{"compound": "amorphous SiO2 with 4.1 OH per 100 Å² of surface", "system": "tetrakis(dimethylamido)hafnium adsorbed on a full inhibitor layer of butanoic acid (bound by nPrCOOH + OH* → C4H7O2* + H2O; 3.4 per nm²), cell footprint 1.45 nm²", "method": "transition-state theory on optB88-vdW//r2SCAN+rVV10", "remark": "not checked against measurements; one patch of a glass that a learned potential made; the slab has a lower form; with estimated vibrations", "Arrhenius activation energy of molecular desorption (250 °C) [eV]": 1.07, "log10 of the rate constant of molecular desorption in s⁻¹ (150 °C)": 6.4, "log10 of the rate constant of molecular desorption in s⁻¹ (250 °C)": 8.8, "log10 of the rate constant of molecular desorption in s⁻¹ (350 °C)": 10.5}
{"compound": "Cu2O(100) with 5.6 bridging OH/nm² (model of native copper oxide)", "system": "trichloro(cyclopentadienyl)hafnium adsorbed, cell footprint 1.43 nm²", "method": "transition-state theory on optB88-vdW//r2SCAN+rVV10", "remark": "not checked against measurements; includes a rearrangement of the surface", "Arrhenius activation energy of molecular desorption (250 °C) [eV]": 1.15, "log10 of the rate constant of molecular desorption in s⁻¹ (150 °C)": 4.6, "log10 of the rate constant of molecular desorption in s⁻¹ (250 °C)": 7.3, "log10 of the rate constant of molecular desorption in s⁻¹ (350 °C)": 9.1, "log10 of the rate constant of molecular desorption in s⁻¹ (450 °C)": 10.3}
{"compound": "amorphous TiO2 with 4.1 OH per nm²", "system": "tetrakis(dimethylamido)hafnium adsorbed on a full inhibitor layer of trimethoxy(propyl)silane (bound by Si(nPr)(OMe)3 + H* → SiC5H13O2* + CH4O; 2.0 per nm²), less one molecule per cell,, 1.46 nm² cell", "method": "transition-state theory on HSE06-D3(BJ)//r2SCAN+rVV10", "remark": "not checked against measurements; one patch of a glass that a learned potential made; with estimated vibrations", "Arrhenius activation energy of molecular desorption (250 °C) [eV]": 0.98, "log10 of the rate constant of molecular desorption in s⁻¹ (150 °C)": 7.5, "log10 of the rate constant of molecular desorption in s⁻¹ (250 °C)": 9.7, "log10 of the rate constant of molecular desorption in s⁻¹ (350 °C)": 11.2}
{"compound": "bare (0001) face of cobalt", "system": "Mo(C6H6)2 adsorbed, cell footprint 0.84 nm²", "method": "transition-state theory on rev-vdW-DF2//r2SCAN+rVV10", "remark": "this method missed its lab check on desorption; a structure isn't fully relaxed; crowded by its periodic images; the adsorbed molecule has a nearly broken bond", "Arrhenius activation energy of molecular desorption (250 °C) [eV]": 2.17, "log10 of the rate constant of molecular desorption in s⁻¹ (150 °C)": -9.0, "log10 of the rate constant of molecular desorption in s⁻¹ (250 °C)": -4.0, "log10 of the rate constant of molecular desorption in s⁻¹ (350 °C)": -0.7, "log10 of the rate constant of molecular desorption in s⁻¹ (450 °C)": 1.7}
{"compound": "bare Mo(110)", "system": "bis(ethylbenzene)molybdenum adsorbed on a full inhibitor layer of bis(dimethylamino)dimethylsilane (bound by SiMe2(NMe2)2 → SiC6H17N2* + ½ H2; 2.0 per nm²), 1.54 nm² cell", "method": "transition-state theory on optB88-vdW//r2SCAN+rVV10", "remark": "not checked against measurements; a structure isn't fully relaxed; with estimated vibrations", "Arrhenius activation energy of molecular desorption (250 °C) [eV]": 0.97, "log10 of the rate constant of molecular desorption in s⁻¹ (150 °C)": 6.9, "log10 of the rate constant of molecular desorption in s⁻¹ (250 °C)": 9.1, "log10 of the rate constant of molecular desorption in s⁻¹ (350 °C)": 10.6}
{"compound": "bare (110) face of tungsten", "system": "MoCl5 adsorbed on a full inhibitor layer of 1,2,4-triazole (bound by triazole → C2H3N3*; 2.7 per nm²), cell footprint 1.48 nm²", "method": "transition-state theory on r2SCAN+rVV10", "remark": "not checked against measurements; the inhibitors move aside, over an unknown barrier; with estimated vibrations", "Arrhenius activation energy of molecular desorption (400 °C) [eV]": 2.52, "log10 of the prefactor of molecular desorption in s⁻¹ (400 °C)": 18.7, "log10 of the rate constant of molecular desorption in s⁻¹ (250 °C)": -5.6, "log10 of the rate constant of molecular desorption in s⁻¹ (400 °C)": -0.2, "log10 of the rate constant of molecular desorption in s⁻¹ (550 °C)": 3.3}
{"compound": "bare (0001) face of ruthenium", "system": "(ethylcyclopentadienyl)(pyrrolyl)ruthenium adsorbed on a full inhibitor layer of acetylacetone (enol) (bound by Hacac → C5H7O2* + ½ H2; 2.5 per nm²), cell footprint 1.57 nm²", "method": "transition-state theory on rev-vdW-DF2//r2SCAN+rVV10", "remark": "not checked against measurements; with estimated vibrations", "Arrhenius activation energy of molecular desorption (250 °C) [eV]": 0.72, "log10 of the rate constant of molecular desorption in s⁻¹ (150 °C)": 9.4, "log10 of the rate constant of molecular desorption in s⁻¹ (250 °C)": 11.1, "log10 of the rate constant of molecular desorption in s⁻¹ (350 °C)": 12.2}
{"compound": "amorphous Al2O3 with 7.2 OH per 100 Å² of surface", "system": "MoO2Cl2 adsorbed on a full inhibitor layer of (dimethylamino)trimethylsilane (bound by SiMe3(NMe2) + H* → SiC3H9* + C2H7N; 2.7 per nm²), cell footprint 1.11 nm²", "method": "transition-state theory on ωB97M-V//r2SCAN+rVV10", "remark": "not checked against measurements; one patch of a glass that a learned potential made; the slab has a lower form; with estimated vibrations", "Arrhenius activation energy of molecular desorption (400 °C) [eV]": 0.55, "log10 of the rate constant of molecular desorption in s⁻¹ (250 °C)": 11.1, "log10 of the rate constant of molecular desorption in s⁻¹ (400 °C)": 12.3, "log10 of the rate constant of molecular desorption in s⁻¹ (550 °C)": 13.0}
{"compound": "native-oxide model for ruthenium consisting of a disordered RuO2 layer on Ru(0001) with 3.8 OH per square nanometre", "system": "pyridine adsorbed, cell footprint 1.57 nm²", "method": "transition-state theory on optB88-vdW//r2SCAN+rVV10", "remark": "not checked against measurements; includes a rearrangement of the surface; its electronic state is in doubt; one patch of a glass that a learned potential made", "Arrhenius activation energy of molecular desorption (250 °C) [eV]": 1.37, "log10 of the rate constant of molecular desorption in s⁻¹ (150 °C)": 1.0, "log10 of the rate constant of molecular desorption in s⁻¹ (250 °C)": 4.2, "log10 of the rate constant of molecular desorption in s⁻¹ (350 °C)": 6.3, "log10 of the rate constant of molecular desorption in s⁻¹ (450 °C)": 7.7}
{"compound": "β-Si3N4(0001) with surface group densities of 6.0 nm⁻² (OH) and 6.0 nm⁻² (NH)", "system": "HfCl4 adsorbed on a full inhibitor layer of (dimethylamino)trimethylsilane (bound by SiMe3(NMe2) + H* → SiC3H9* + C2H7N; 2.0 per nm²), less one molecule per cell,, cell footprint 1.50 nm²", "method": "transition-state theory on ωB97M-V//r2SCAN+rVV10", "remark": "not checked against measurements; the slab has a lower form; with estimated vibrations", "Arrhenius activation energy of molecular desorption (250 °C) [eV]": 1.91, "log10 of the rate constant of molecular desorption in s⁻¹ (150 °C)": -4.7, "log10 of the rate constant of molecular desorption in s⁻¹ (250 °C)": -0.3, "log10 of the rate constant of molecular desorption in s⁻¹ (350 °C)": 2.6}
{"compound": "hydroxylated monoclinic ZrO2(-111), with 4.5 bridging OH per nm²", "system": "tricarbonyl(trimethylenemethane)ruthenium adsorbed on a full inhibitor layer of butanethiol (bound by BuSH + OH* → C4H9S* + H2O; 3.0 per nm²), less one molecule per cell,, 1.33 nm² cell", "method": "transition-state theory on r2SCAN+rVV10", "remark": "not checked against measurements; with estimated vibrations", "Arrhenius activation energy of molecular desorption (250 °C) [eV]": 0.92, "log10 of the prefactor of molecular desorption in s⁻¹ (250 °C)": 18.0, "log10 of the rate constant of molecular desorption in s⁻¹ (150 °C)": 7.0, "log10 of the rate constant of molecular desorption in s⁻¹ (250 °C)": 9.2, "log10 of the rate constant of molecular desorption in s⁻¹ (350 °C)": 10.6}
{"compound": "amorphous WO3 with 4.1 OH per nm² (a model of tungsten's native oxide)", "system": "MoCl5 adsorbed on a full inhibitor layer of butylphosphonic acid (bound by BuPO3H2 + OH* → PC4H10O3* + H2O; 1.4 per nm²), less one molecule per cell,, 1.46 nm² cell", "method": "transition-state theory on HSE06-D3(BJ)//r2SCAN+rVV10", "remark": "not checked against measurements; one patch of a glass that a learned potential made; with estimated vibrations", "Arrhenius activation energy of molecular desorption (400 °C) [eV]": 1.31, "log10 of the rate constant of molecular desorption in s⁻¹ (250 °C)": 5.2, "log10 of the rate constant of molecular desorption in s⁻¹ (400 °C)": 8.1, "log10 of the rate constant of molecular desorption in s⁻¹ (550 °C)": 9.9}
{"compound": "bare (111) face of copper", "system": "butylamine adsorbed, cell footprint 0.88 nm²", "method": "transition-state theory on rev-vdW-DF2//r2SCAN+rVV10", "remark": "this method missed its lab check on desorption", "Arrhenius activation energy of molecular desorption (250 °C) [eV]": 0.91, "log10 of the rate constant of molecular desorption in s⁻¹ (150 °C)": 6.6, "log10 of the rate constant of molecular desorption in s⁻¹ (250 °C)": 8.7, "log10 of the rate constant of molecular desorption in s⁻¹ (350 °C)": 10.1, "log10 of the rate constant of molecular desorption in s⁻¹ (450 °C)": 11.1}
{"compound": "clean TiN(100) surface", "system": "tricarbonyl(trimethylenemethane)ruthenium adsorbed, cell footprint 1.16 nm²", "method": "transition-state theory on optB88-vdW//r2SCAN+rVV10", "remark": "not checked against measurements", "Arrhenius activation energy of molecular desorption (250 °C) [eV]": 1.20, "log10 of the rate constant of molecular desorption in s⁻¹ (150 °C)": 5.0, "log10 of the rate constant of molecular desorption in s⁻¹ (250 °C)": 7.8, "log10 of the rate constant of molecular desorption in s⁻¹ (350 °C)": 9.6, "log10 of the rate constant of molecular desorption in s⁻¹ (450 °C)": 10.9}
{"compound": "bare (111) face of platinum", "system": "MoO2Cl2 adsorbed on a full inhibitor layer of bis(dimethylamino)dimethylsilane (bound by SiMe2(NMe2)2 → SiC6H17N2* + ½ H2; 1.2 per nm²), cell footprint 1.67 nm²", "method": "transition-state theory on rev-vdW-DF2//r2SCAN+rVV10", "remark": "not checked against measurements; with estimated vibrations", "Arrhenius activation energy of molecular desorption (400 °C) [eV]": 1.21, "log10 of the rate constant of molecular desorption in s⁻¹ (250 °C)": 5.7, "log10 of the rate constant of molecular desorption in s⁻¹ (400 °C)": 8.3, "log10 of the rate constant of molecular desorption in s⁻¹ (550 °C)": 10.0}
{"compound": "amorphous HfO2 with 6.7 OH per 100 Å² of surface", "system": "(cyclopentadienyl)tris(dimethylamido)hafnium adsorbed on a full inhibitor layer of bis(dimethylamino)dimethylsilane (bound by SiMe2(NMe2)2 + H* → SiC4H12N* + C2H7N; 1.7 per nm²), less one molecule per cell,, cell footprint 1.19 nm²", "method": "transition-state theory on r2SCAN+rVV10", "remark": "not checked against measurements; one patch of a glass that a learned potential made; with estimated vibrations", "Arrhenius activation energy of molecular desorption (250 °C) [eV]": 1.32, "log10 of the prefactor of molecular desorption in s⁻¹ (250 °C)": 19.1, "log10 of the rate constant of molecular desorption in s⁻¹ (150 °C)": 3.4, "log10 of the rate constant of molecular desorption in s⁻¹ (250 °C)": 6.4, "log10 of the rate constant of molecular desorption in s⁻¹ (350 °C)": 8.4}
{"compound": "bare C54-TiSi2(001)", "system": "MoCl5 adsorbed on a full inhibitor layer of butanal (bound by butanal → C4H7O* + H*; 3.8 per nm²), 1.57 nm² cell", "method": "transition-state theory on optB88-vdW//r2SCAN+rVV10", "remark": "not checked against measurements; the inhibitors move aside, over an unknown barrier; the slab has a lower form; with estimated vibrations", "Arrhenius activation energy of molecular desorption (400 °C) [eV]": 2.50, "log10 of the rate constant of molecular desorption in s⁻¹ (250 °C)": -4.7, "log10 of the rate constant of molecular desorption in s⁻¹ (400 °C)": 0.7, "log10 of the rate constant of molecular desorption in s⁻¹ (550 °C)": 4.1}
{"compound": "unpassivated (010)-oriented NiSi (Pnma axes, with b the smallest lattice constant)", "system": "HfCl4 adsorbed on a full inhibitor layer of butanethiol (bound by BuSH → C4H9S* + H*; 4.4 per nm²), less one molecule per cell,, cell footprint 1.13 nm²", "method": "transition-state theory on r2SCAN+rVV10", "remark": "not checked against measurements; the reference layer relaxed to a lower form; the slab has a lower form; with estimated vibrations", "Arrhenius activation energy of molecular desorption (250 °C) [eV]": 1.33, "log10 of the prefactor of molecular desorption in s⁻¹ (250 °C)": 18.0, "log10 of the rate constant of molecular desorption in s⁻¹ (150 °C)": 2.1, "log10 of the rate constant of molecular desorption in s⁻¹ (250 °C)": 5.2, "log10 of the rate constant of molecular desorption in s⁻¹ (350 °C)": 7.2}
{"compound": "amorphous Ta2O5 with 4.7 OH per 100 Å² of surface", "system": "butanethiol adsorbed, cell footprint 1.27 nm²", "method": "transition-state theory on HSE06-D3(BJ)//r2SCAN+rVV10", "remark": "not checked against measurements; one patch of a glass that a learned potential made; the slab has a lower form", "Arrhenius activation energy of molecular desorption (250 °C) [eV]": 1.26, "log10 of the rate constant of molecular desorption in s⁻¹ (150 °C)": 3.2, "log10 of the rate constant of molecular desorption in s⁻¹ (250 °C)": 6.1, "log10 of the rate constant of molecular desorption in s⁻¹ (350 °C)": 8.0, "log10 of the rate constant of molecular desorption in s⁻¹ (450 °C)": 9.4}
{"compound": "(3 NH2 + 1 NH3) per 4 top Al atoms on AlN(0001)", "system": "(cyclopentadienyl)tris(dimethylamido)hafnium adsorbed, cell footprint 1.00 nm²", "method": "transition-state theory on ωB97M-V//r2SCAN+rVV10", "remark": "not checked against measurements; the polar slab has an unscreened field", "Arrhenius activation energy of molecular desorption (250 °C) [eV]": 0.80, "log10 of the rate constant of molecular desorption in s⁻¹ (150 °C)": 9.6, "log10 of the rate constant of molecular desorption in s⁻¹ (250 °C)": 11.4, "log10 of the rate constant of molecular desorption in s⁻¹ (350 °C)": 12.7}